φ-AgIn2
functional: r2SCAN
bulk modulus: 61 GPa

BaCuScS3 (barium copper scandium sulfide) in Cmcm
functional: r2SCAN
bulk modulus: 65 GPa